GaAs (F-43m), recoiling As atom, bonded to 4 Ga, 144-atom cell at 0 K, kicked along [0.75 0.4 1], 54° from pointing at a bonded neighbour, on a line that passes 1.3 Å from the As atom 3.8 Å ahead, one trajectory after a recoil of 14.3 eV by r²SCAN molecular dynamics -> number of vacant As sites left 0.00, number of vacant Ga sites left 0.00, number of atoms left out of place (interstitial, shifted or on another element's site) 2, number of atoms that took a like atom's site 1, final distance of the struck atom from its site 4.0 Å